{"formula": "a-In–Ga–Zn–O with cation ratio In:Ga:Zn = 5:1:3", "case": "O atom (bonded to 2 In, 1 Ga and 1 Zn; 2.47 Å from the defect) at an O vacancy with one H 3.0 Å away (charge -1; as H on metal; the missing O was bonded to 1 Ga and 2 Zn; the metals nearest to the vacant site are Ga at 1.6 Å, Zn at 1.7 Å, Zn at 2.0 Å, Zn at 3.0 Å and Zn at 3.2 Å)", "xc": "HSE06 on r2SCAN geometries", "remark": "such values missed their lab check; a learned potential made the glass; it may ionize in a larger cell; metals trap two of the electrons, and in HSE06 such forms are almost never as stable as charge +1", "¹⁷O NMR quadrupolar coupling parameter C_Q [MHz]": -3.01}
{"formula": "isolated He atom on free-standing pristine single-layer 1H-MoTe₂", "xc": "HSE06-D3(BJ) on r2SCAN+rVV10 geometries", "remark": "r2SCAN+rVV10 missed its lab check on the few such cases measured; partly strain, at r2SCAN+rVV10's lattice constant", "permeation TS energy (gas-phase reference) [eV]": 3.74, "penetration barrier relative to the physisorption minimum [eV]": 3.75, "ΔE‡ (in-pore well → highest point of the path through) [eV]": 0.74}
{"formula": "monoclinic HfO₂", "case": "Hᵢ-Ti_{Hf}, μ_tot(q = +1) = 0 μB, μ_tot(q = 0) = 1 μB, q = +1 in a metastable atomic configuration", "xc": "r²SCAN", "remark": "the host also self-traps holes; such energies were too low in their lab check", "vertical PL energy, valence band hole captured by the defect at q = 0 [eV]": 1.96, "vertical valence-band-to-defect transition energy, initial charge +1 [eV]": 3.80}
{"formula": "diffusion of the pair of substitutional Cl and a vacancy on Si sites along the Σ3 (112)[1-10] symmetric tilt grain boundary in fluorite CoSi2", "xc": "r²SCAN", "remark": "not checked against measurements", "migration barrier along [11̄0] [eV]": 1.82, "migration barrier along [111̄] [eV]": 2.90, "migration barrier along the easiest direction, referenced to bulk [eV]": -0.12, "migration barrier in the easiest direction minus the bulk's, plus the segregation energy [eV]": -1.72}
{"formula": "O₂Si≡Si• centre near the SiO₂/Si(110) interface", "case": "1.4 Å into the amorphous SiO2 from interface 1, total charge 0, reaction: Si-H + NH3 → Si-NH2 + H2", "xc": "r²SCAN", "remark": "one path at one site in one model; an end point may not be fully relaxed; more than one step, with one saddle converged; not checked against measurements", "energy of the transition state with respect to a lone neutral passivated site and a free NH₃ molecule [eV]": 1.69}
{"formula": "W", "sg": "Im-3m", "case": "randomly placed F atoms on W sites, 12.0 per 100 lattice sites, atoms at rest, averaged over directions", "xc": "PBEsol + Kubo-Greenwood", "remark": "spin-orbit coupling, which is left out, would probably raise it; the lattice partly rebuilt itself on relaxing", "residual electrical resistivity [μΩ·cm]": 109, "ρ_res/c (c = defect concentration) [μΩ cm per % of sites]": 9.1}
{"formula": "(101̄0) face of AlN with no preadsorbed species", "case": "etch step *AlCl + HCl(g) → *AlCl-Cl + H (on 1 N), where Cl is shared with Al (HCl splitting its H-Cl bond; once the site has reacted with 1 HCl), in-plane cell area of 0.93 nm²", "xc": "rev-vdW-DF2//r2SCAN+rVV10", "remark": "not checked against measurements", "adsorption energy of the pre-reaction complex (negative if exothermic) [eV]": -0.88}
{"formula": "substitutional Ti_Hf defect at the (010) 180° domain wall of Pca2_1 Hf₀.₅Zr₀.₅O₂", "case": "tetragonal distortion pattern retained, polar layers in registry, alternating (001) cation planes, q = 0, defect at fractional coordinates (0, 0, 0) of the nonpolar parent, 53 Å² of wall per defect", "xc": "r2SCAN on r2SCAN+rVV10 geometries", "remark": "not checked against measurements", "Eb to the domain wall (positive if attractive) [eV]": 0.246, "unsigned energy difference of the defect between the two domains [eV]": 0.001}
{"formula": "H diffusion along the coincidence interface of Ru(0001) with β-Si3N4(0001)", "case": "lattices matched 25:3 by surface cells, in-plane rotation 30°, Si₃N₄ lattice strained to fit by 2.6% and 2.6%", "xc": "r²SCAN", "remark": "this method missed its lab check; an idealized interface", "Arrhenius activation energy for diffusion along [21̄1̄0], including any point-defect formation term [eV]": 0.93, "Arrhenius activation energy for diffusion along [011̄0], including any point-defect formation term [eV]": 0.93, "change in diffusion activation energy from bulk to boundary (direction of lowest activation energy) [eV]": 0.41, "effective boundary activation energy with segregation, Qgb + E_seg, minus the bulk activation energy (lowest-Q direction) [eV]": -0.31}
{"formula": "Si(100)-(2×1), with one NH2 and one H on each dimer, and every NH2 on the same side of the row", "case": "Ru atom (in O2Ru; bonded to 2 O, and to 3 Si of the surface) of reacted RuO4 (split into ORu (on Si) and 3 × O (on Si)), coverage 0.85 per nm²", "xc": "r2SCAN+rVV10", "remark": "other products may be lower", "d_min(Ru–O) [Å]": 2.13, "longest Ru-O bond distance [Å]": 2.19, "length of the shortest bond from ruthenium to surface silicon [Å]": 2.29, "max. Ru-Si bond length (adsorbate-substrate) [Å]": 2.45, "perpendicular height above the outermost heavy atom of the adsorbate-free substrate [Å]": -2.6}
{"formula": "H–Ge(100)(2×1) with one Ge–H bond per dimer atom", "case": "surface Ge atom (bonded to 3 O of the adsorbate; 2.4 Å above the adsorbate-free surface's top heavy atom) beside reacted RuO4 (split into GeHO3Ru (with GeH from the slab, on Ge) and O (on Ge)), θ = 0.78 nm⁻²", "xc": "HSE06 ΔSCF on r2SCAN+rVV10 geometries", "remark": "its lab check passed, but had no case like this; a 3p hole stands in for the 3d one; other products may be lower", "Ge 3d5/2 core ionization energy (relative to the vacuum level of the surface with no adsorbate, calibrated using one experimental peak) [eV]": 34.66, "germanium 3d5/2 core-electron binding energy shift (ΔCEBE) from the same level in the substrate [eV]": 0.95}
{"formula": "Ir in place of one Ni atom 1.4 Å below the Al-terminated NiAl(100) surface", "xc": "rev-vdW-DF2", "Ir height above the topmost atoms of the clean surface [Å]": -1.09, "off-site displacement of Ir [Å]": 0.26, "r(Ir–nearest Al) [Å]": 2.49, "r(Ir–nearest Ni) [Å]": 2.87, "QTAIM charge of Ir [e]": -3.18, "maximum host-atom displacement Δr_max [Å]": 0.19}
{"formula": "3C-SiC", "sg": "F-43m", "case": "Co on Si's site, 3C polytype, charge -1, spin 2, about D2d symmetry, nucleus: C with 4 Si at 1.88 to 1.90 Å, 4.76 Å from the atom with the most spin, mean of 4 alike", "xc": "DD-PBE0 on HSE06 geometries", "¹³C Fermi contact term a [MHz]": 3.12, "dipolar ¹³C hyperfine coupling constant T (A∥ = a_iso + 2T) [MHz]": 0.64, "∫(ρ↑ − ρ↓) dV over the atom's Voronoi cell [electrons]": 0.020}
{"formula": "dissociation of adsorbed N₂H₄ into adsorbed NH₂NH and H on N(CH₃)₂-precovered Mo(110) (2.7 N(CH₃)₂ per nm²)", "case": "A = 1.12 nm²", "xc": "rev-vdW-DF2", "remark": "this method missed its lab check on clean surfaces' barriers", "activation barrier relative to the adsorbed reactant [eV]": 0.42, "reverse Ea relative to isolated adsorbed products [eV]": 1.87, "transition-state energy relative to that on the clean surface, both referenced to the gas phase [eV]": 0.22}
{"formula": "isolated Al adatom at an Cu-alloyed A-type step edge on Al(111) (Cu in alternate edge sites)", "xc": "r2SCAN+rVV10", "remark": "this method missed its lab check on barriers; the added element's arrangement is assumed", "upper-terrace diffusion barrier (hopping) [eV]": 0.058, "diffusion barrier for hopping along the lower step edge [eV]": 0.533, "step-descent barrier by hopping, from the upper step edge [eV]": 0.002, "Schwoebel barrier for hopping over the step edge (descent saddle less terrace saddle) [eV]": 0.004, "exchange barrier for interlayer transport down the step, measured from the upper-edge site [eV]": 0.002, "ESB for descent by exchange (descent transition state relative to terrace transition state) [eV]": 0.004}
{"formula": "amorphous ternary oxide containing indium and gallium in a mole ratio of 1 to 5", "case": "O atom (bonded to 1 In and 2 Ga; 3.99 Å from the defect) at an O vacancy holding one H (charge -1; as H on metal; the missing O was bonded to 1 In and 2 Ga; nearest metals Ga at 1.8 Å, In at 2.1 Å, Ga at 2.1 Å, Ga at 3.4 Å and Ga at 3.6 Å)", "xc": "r²SCAN", "remark": "not checked against measurements; a learned potential made the glass; metals trap two of the electrons, and in HSE06 such forms are almost never as stable as charge +1; without the cell's charged background, about 0.2 eV higher per unit of positive charge; with the core hole its sign may differ", "initial-state ΔBE(O 1s) vs. the O mean in the defect-free film [eV]": 0.20, "initial-state O 1s core-level binding energy shift relative to the same atom in the defect-free structure [eV]": -0.10}